Simulation summary

optB86b-vdW on r2SCAN geometries gives Zn at an interstitial site (Zn(i)) in TiSi2 (titanium disilicide) (space group Cmcm, orthorhombic) (remark: not checked against measurements) a heat of solution of Zn from bulk zinc of 3.57 eV.
DFT (r2SCAN) predicts that the 11 O atoms (those within 4 Å of the defect) at an O vacancy (charge +2; the missing O was bonded to 4 Zn; nearest metals Zn at 2.1 Å, Zn at 2.4 Å, Zn at 2.5 Å, Zn at 2.5 Å and Zn at 3.0 Å) in a-GaZnO (Ga:Zn = 1:5) (remark: not checked against measurements; a learned potential made the glass; without the cell's charged background, about 0.2 eV higher per unit of positive charge) has an initial-state ⟨EB(defect) − EB(no defect)⟩ for the O 1s level of the same atoms of 0.25 eV.
HISS gives a pair made of F at an interstitial site and Si-site Mg (F(i)–Mg(Si)) in 4H-silicon carbide (Si(h) site, total magnetization 1 μ_B (q = -2) and 0 μ_B (q = -3)) (remark: one charge is never the lowest (negative U); the pair isn't bound at some charges; such values missed their lab check) an Eem for electron capture at q = -2 (vertical, if radiative) of 0.36 eV, a vertical optical transition energy for electron ionization at q = -3 of 1.90 eV, a vertical photoluminescence energy for hole capture at charge -3 of 1.78 eV and a vertical absorption energy for exciting a valence band electron to the defect at charge -2 of 3.32 eV.
PBE0-D3(BJ)/SMD//B3LYP-D4 predicts that HF/HCl attack on the Si–O bond of Si(NH2)3–OSiH3 (SiON cluster model) in water (extra explicit H2O: 3, etchant: 1 mol/L, preassociated, mechanism: associative) (remark: this method missed its lab check) has a G(reactant complex) − G(separated reactants) at 25 °C of -44.6 kJ mol⁻¹, a G_rel of the 1st TS (forming Si–F bond, 25 °C, zero at separated reactants) of -13.5 kJ mol⁻¹, a Gibbs free energy of the first intermediate (adduct) relative to the separated reactants at 25 °C of -102.6 kJ mol⁻¹, a ΔG of TS2 vs. separated reactants (Si–O formation, 25 °C) of -67.7 kJ mol⁻¹, a relative Gibbs energy of the adduct INT2 (25 °C, separated reactants as zero) of -81.2 kJ mol⁻¹ and an Int3 adduct free energy vs. free reactants (25 °C) of -77.6 kJ mol⁻¹.